Simulation summary

Task: estimate the HSE06 result for a zirconium substitutional (ZrC) in C in Fd-3m (charge +1, spin 1/2, about Cs symmetry, nucleus: Zr with 12 C at 1.90 to 2.65 Å, part of the defect, 1.9 Å from the atom with the most spin).
Answer: f-electron spin density integrated over the atomic PAW sphere 0.004 electrons

Task: estimate the HSE06 result for the strontium-carbon pair (SrZr–CO) in m-O2Zr (charge +1, spin 1/2, on the O site with 3 Zr at a mean 2.09 Å, about C1 symmetry, nucleus: Zr with 6 O at 2.00 to 2.30 Å and 1 C at 2.43 Å, 2.43 Å from the atom with the most spin) (remark: this charge is never the stable one).
Answer: f-electron spin density integrated over the atomic PAW sphere 0.001 electrons